Formula & Case & Functional & Remark & Energy relative to the wurtzite film [meV per formula unit] \\
\hline
layered hexagonal (held flat) AlN with Si on 6.25% of the cation sites and compensating vacancies on 2.08% of the cation sites & clamped to the wurtzite phase's (0001) plane at +3% biaxial strain, one quasi-random Al44Si3N48 cell & r2SCAN+rVV10 & not checked against measurements & 206.4 \\